DFT results

Formula	Case	Functional	Remark	Result
Al2O3 (amorphous, 7.2 surface OH per nm²)	Al atom (in C2H6Al; bonded to 2 C, and to 2 O of the surface) of the adsorbed product of the step O-H* + AlMe3 → O-AlMe2* + CH4, surface coverage 0.90 nm⁻²	r2SCAN+rVV10	one small patch, and a learned potential made the glass; the surface is metastable, as it has a lower form; the product may have lower forms	d_Al-C 1.96 Å; minimum adsorbate–substrate bond length d(Al–O) 1.81 Å; longest adsorbate–surface Al–O bond 1.84 Å; Δz above the uppermost heavy atom of the adsorbate-free surface -0.4 Å
hydroxylated α-cristobalite SiO2(101) (single silanols, 4.9 OH/nm²)	Al atom (bonded to 3 C, and to O of the surface) of intact adsorbed Al(tBu)3, surface coverage 0.61 nm⁻²	r2SCAN+rVV10	-	d_Al-C 2.02 Å; d(Al–O_surf) 2.03 Å; Δz above the uppermost heavy atom of the adsorbate-free surface 2.0 Å